Computed values

With LDA, we obtain for monoclinic (P21/c) Hf0.5Zr0.5O2 with K on 6.25% of the cation sites and compensating vacancies on 4.69% of the O sites (stress-free, one quasi-random Hf15Zr15K2O61 cell) (remark: not checked against measurements) a calculated band gap (counting any defect levels) of 3.57 eV. Calculations on Y- and P-codoped o-HfO2 (Pca2₁), Y at 3.12% and P at 3.12% of the cation sublattice (zero stress, one Hf30YPO64 special quasirandom structure (SQS)) with PBEsol (remark: not checked against measurements) yield a calculated band gap (counting any defect levels) of 4.15 eV. With HSE06 on r²SCAN+rVV10 geometries, we obtain for AlN:Sr,Ge (12.5 and 12.5 cat%, respectively), layered hexagonal structure with the layers fixed flat (zero stress, one Al36Sr6Ge6N48 special quasirandom structure (SQS)) (remark: this method missed its lab check) a calculated band gap (counting any defect levels) of 2.67 eV. With r²SCAN, we obtain for layered hexagonal (held flat) GaN with Zn on 8.33% of the cation sites and Ge on 8.33% of the cation sites (stress-free, one quasi-random Ga40Zn4Ge4N48 cell) (remark: the same calculation in HSE06 missed its lab check) a calculated band gap (counting any defect levels) of 1.56 eV.